Computed values

Crystal; Symmetry; Functional; Lowest optical phonon at the zone centre (negative if imaginary) [cm⁻¹]
YPdSi; P63/mmc; HSE; 56.66
TiSn3S8; P3m1; SevenNet-l3i5+D3(BJ) (machine-learned potential); 17.35
TbPtAs; F-43m; PET-OMat-S (machine-learned potential); 113.9
VRh; Pmma; PET-OMAD-S (machine-learned potential); -64.17